Calculated properties

planar-constrained hexagonal h-GaN with 4.17% of the cations replaced by Mg and 4.17% by Sn, fully relaxed, single Ga44Mg2Sn2N48 SQS | LDA (remark: not checked against measurements) | energy relative to the wurtzite phase: 447.0 meV per formula unit
bare wurtzite ZnO(10-10), ordered monolayer of the thiol C6HF5S (R-SH → RS* + H*, R = pentafluorophenyl, H* on a surface anion), 2.39 molecules per nm², 2 per cell | rev-vdW-DF2 (remark: this kind of calculation missed its lab check; such tilts were far too large) | mean tilt of the tails from the surface normal: 52 degrees
amorphous oxide with a metal composition of In:Ga:Zn = 5:1:3, O atom (bonded to 3 In and 1 Zn at 2.01 to 2.24 Å), defect-free, melt-quenched sample 6 | r²SCAN with semicore states (remark: such values missed their lab check; a learned potential made the glass) | quadrupole coupling C_Q of ¹⁷O: -2.32 MHz
amorphous oxide of In and Zn in the atomic ratio 1:5, O atom (bonded to 1 In and 3 Zn; 2.69 Å from the defect) at an O vacancy (charge +2; the missing O was bonded to 1 In and 3 Zn; nearest metals Zn at 2.4 Å, Zn at 2.5 Å, Zn at 2.7 Å, Zn at 3.1 Å and In at 3.1 Å) | HSE06 on r²SCAN geometries (remark: such values missed their lab check; a learned potential made the glass; includes a lasting rearrangement of the glass) | quadrupole coupling C_Q of ¹⁷O: -2.21 MHz
SiCl4 adsorbed on Si-terminated tetragonal MoSi2(112) precovered with 1.8 C6H6 per nm², 1.65 nm² cell | r²SCAN+rVV10//rev-vdW-DF2 (remark: the same calculation in rev-vdW-DF2 missed its lab check on clean surfaces) | adsorption energy (negative if bound): -0.55 eV
thermal atomic layer deposition of Rh on Rh(111) from RhF6 and Zn(C2H5)2, with RhF6 dosed first, doses: 10 Pa for 2 s then 100 Pa for 10 s, with 5 s purges | a mean-field microkinetic model on RPBE//rev-vdW-DF2 (worse than guessing on published processes) (remark: this model missed its lab check; etching, with solid C favoured; that may be false, as this functional puts deposition too far uphill; etching may be this functional's error) | net Rh growth per cycle (400 °C): -1.9 atoms/nm²
hydroxylated alpha-phase Al2O3 (0001) with 15.3 × 10¹⁴ bridging OH groups per cm², N atom (in a molecule with no bond to the surface; bonded to H, N and C; donating an H bond to O) of intact adsorbed benzotriazole, coverage = 0.73/nm2 | HSE06 ΔSCF on r²SCAN+rVV10 geometries (remark: not checked against measurements) | core-level N 1s binding-energy shift (relative to N bonded to H, C and N in gaseous benzotriazole): -1.76 eV
clean Ag(111) single-crystal surface, ordered monolayer of the amine C4H11N (R-NH2 → RNH2*, R = butyl) | BEEF-vdW on rev-vdW-DF2 geometries (remark: not checked against measurements; a small difference, which magnifies errors; at one density or more, not every molecule is bonded to the surface) | reaction energy per added molecule (on going from 3.97 to 4.63 per nm², negative if favourable): 0.1 eV | reaction energy per added molecule (on going from 4.63 to 5.56 per nm², negative if favourable): -1.1 eV
OsSi in Pm-3m, free-standing 2.29 nm thick (110) film, 11 atomic layers, 300 K, current along [1-10] | r2SCAN (remark: not checked against measurements) | ballistic conductance per width (Fermi level shifted by -0.2 eV): 15.6 G₀/nm | ballistic conductance per width (Fermi level shifted by -0.1 eV): 14.5 G₀/nm | ballistic conductance per width (Fermi level shifted by +0.1 eV): 10.7 G₀/nm | ballistic conductance per width (Fermi level shifted by +0.2 eV): 10.5 G₀/nm
gaseous Co(CO)2(NO)(SMe2)⁺, doublet, cation of: dicarbonyl(dimethyl sulfide)(nitrosyl)cobalt | ωB97X-D3(BJ) | Hirshfeld charge on the Co atom: 0.13 e | Hirshfeld charge on each carbonyl ligand: 0.16 e | Hirshfeld charge on the nitrosyl ligand: 0.15 e | Hirshfeld charge on the dimethyl sulfide ligand: 0.40 e | Hirshfeld spin population on the Co atom: 1.71 | Hirshfeld spin population on each carbonyl ligand: 0.01
beta-Ga2O3, Ce-on-Ga substitution, octahedrally coordinated Ga site, q = +1, defect density 1e20 cm⁻³, without phonon-carrier scattering, orientation-averaged | PBEsol (partly with r²SCAN force constants) + T-matrix and Boltzmann transport (remark: the same calculation in r2SCAN missed its lab check on dopants that give free carriers; the defect's scattering is probably a little low) | lattice thermal conductivity at 300 K (with only the defect's force-constant change): 12.8 W/(m K)
amorphous oxide of In and Ga in the atomic ratio 1:2, Ga atom (bonded to 4 O; 3.93 Å from the defect) at an O vacancy holding one H (charge -1; as H on metal; the missing O was bonded to 1 In and 2 Ga; nearest metals Ga at 1.5 Å, In at 1.6 Å, Ga at 2.3 Å, Ga at 3.3 Å and In at 3.4 Å) | HSE06 on r²SCAN geometries (remark: such values missed their lab check; a learned potential made the glass; metals trap two of the electrons, and in HSE06 such forms are almost never as stable as charge +1) | quadrupole coupling C_Q of ⁷¹Ga: -14.8 MHz
vacancy-compensated Ho-doped Pca2₁ HfO2, Ho on 6.25% of cation sites and vacancies on 1.56% of O sites, zero pressure, single Hf30Ho2O63 SQS realization, uniform (no nucleation or domain walls) switching through the tetragonal phase | LDA (remark: the same calculation in r2SCAN+rVV10 missed its lab check; the tetragonal structure is distorted; real films switch at far lower fields) | intrinsic coercive field from the path's steepest slope (forward): 16.9 MV/cm | intrinsic coercive field from the path's steepest slope (backward): 12.3 MV/cm
amorphous oxide of Ga and Zn in the atomic ratio 1:1, O atom (bonded to 1 Ga and 2 Zn; 3.16 Å from the defect) at an O vacancy holding one H (charge +1; as H on metal; the missing O was bonded to 1 Ga and 3 Zn; nearest metals Zn at 2.0 Å, Zn at 2.0 Å, Ga at 2.1 Å, Zn at 2.1 Å and Ga at 3.2 Å) | r2SCAN (remark: not checked against measurements; a learned potential made the glass; without the cell's charged background, about 0.2 eV higher per unit of positive charge; with the core hole its sign may differ) | initial-state O 1s binding-energy shift (relative to its element's mean in the defect-free film): -0.35 eV | initial-state O 1s binding-energy shift (relative to the same atom without the defect): 0.05 eV
vacancy-compensated Na-doped Pca2₁ Hf0.5Zr0.5O2, Na on 6.25% of cation sites and vacancies on 4.69% of O sites, fully relaxed, single Hf15Zr15Na2O61 SQS | r2SCAN (remark: linear only in small fields) | mean static permittivity (at fixed strain): 27.0 | static permittivity along the long axis a (at fixed strain): 21.7 | static permittivity along b (at fixed strain): 24.5 | static permittivity along the polar axis c (at fixed strain): 34.8
interstitial H in amorphous In-Ga-Sn-Zn oxide (In:Ga:Sn:Zn = 2:1:1:2) | r2SCAN (remark: a learned potential made the glass; not checked against measurements; the RPA puts such levels lower in energy; some of its traps are shallow in r2SCAN, and may ionise in a larger cell) | standard deviation over sites of the transition level (+1/-1): 0.20 eV | standard deviation over sites of the transition level (+1/-1, after any downhill hop at each charge): 0.22 eV
tetragonal MgSe2Zn in No. 115, Re-on-Zn substitution, atomically ordered alloy | r²SCAN+rVV10 with HSE06 band edges (remark: spin-orbit coupling matters here, and is left out; less sure for a partly filled d or f shell; a charge may not be stable; an unsure finite-size correction; the host's gap may be too narrow) | transition level above valence band (+3/+2): 0.26 eV | transition level below conduction band (+3/+2): 2.68 eV
CH3OH* → CH2OH* + H* on Ru(10-15) precovered with 5.9 C2H5/nm², slab cell with a surface area of 1.35 nm² | optB88-vdW//rev-vdW-DF2 (remark: the same calculation in rev-vdW-DF2 missed its lab check on clean surfaces' barriers; the layer has a lower arrangement that the search missed; the barrier may be too high, as the path starts above the reactants' lowest state; the layer rearranges into a higher form than its reference, and a lower one may exist; the search may have missed a lower arrangement of the layer) | activation barrier from the adsorbed reactant: 1.24 eV | energy of the transition state relative to the gas-phase reactant: 0.74 eV | energy of the transition state less that on the clean surface, both relative to the gas: 1.25 eV
uncovered (111) face of platinum, surface Pt atom (bonded to 9 Pt, and to N of the adsorbate; 0.1 Å above the adsorbate-free surface's top heavy atom; one of 2 alike) beside the adsorbed product of the step Hf(NMe2)4 → Hf(NMe2)3* + NMe2*, coverage = 0.94/nm2 | PBEsol ΔSCF on r²SCAN+rVV10 geometries (remark: its lab check passed, but had no case like this; the program warned about the relaxation's electronic state; the product may have lower forms) | core-level Pt 4f7/2 binding energy (from the Fermi level, calibrated to one measured line): 71.35 eV | core-level Pt 4f7/2 binding-energy shift (relative to the substrate's own line): 0.29 eV
rhombohedral AlLaO3 in No. 167, N-on-O substitution complexed with a Sr-on-La substitution, charge +2, C1 symmetry, local vibrational mode: the 3rd highest of 3 found about its light atoms | r2SCAN (remark: may lie within the host's longitudinal optical band) | share of the mode's kinetic energy (on the defect's N): 0.40 | share of the mode's kinetic energy (on an O 1.46 Å from the defect's N): 0.14 | share of the mode's kinetic energy (on an Al 1.83 Å from the defect's N): 0.11 | share of the mode's kinetic energy (on a nearby O): 0.07 | angle of the motion from the c axis (for the defect's N): 53 degrees
SiO2(101) (α-cristobalite, 4.9 single silanols/nm²), band of the bend of OH bonded to Si (mixed with the Si-O stretch of OH bonded to Si; motion of the slab's own bonds; the higher in wavenumber of 2 such; 2 modes per cell) at the reacting site before the step O-SiMe3* + Sn(NMe2)4 → O-Sn(NMe2)3* + SiMe3(NMe2) (earlier: SiMe3(NMe2) binds at O-H and loses NMe2 as HNMe2), 1.6 nm² per periodic cell | PBEsol (remark: not checked against measurements; rough, from few k-points) | infrared intensity (per cell, summed over both in-plane directions): 170 km/mol
Zr(CH3CH(CH2)CH3)CpCl2 adsorbed on Al-terminated D023-ZrAl3(110) | RPBE//rev-vdW-DF2 (remark: the same calculation in rev-vdW-DF2 missed its lab check) | formation energy (against Zr(s), CH4(g), HCl(g) and H2(g)): 6.25 eV
N on O's site in a stack of amorphous SiO2 between TaN(001) electrodes with 4.0 more O per nm², in amorphous SiO2, 9.5 Å from the outermost electrode layer at interface 1, site with 2 Si nearest neighbours, areal density 8.0×10¹³ cm⁻² | r2SCAN (remark: one site in one model; a level is partly filled, so the charge isn't a whole one) | number of Bader electrons that the electrode gains from the defect: -0.31 | Bader charge of the N atom: -2.17 e
Mo in Im-3m, ordered alloy with Fe on 1 of 16 Mo sites, neutral Mo15Fe cell of symmetry Pm-3m | RPBE | mean lattice constant a (of the host's cell): 3.162 Å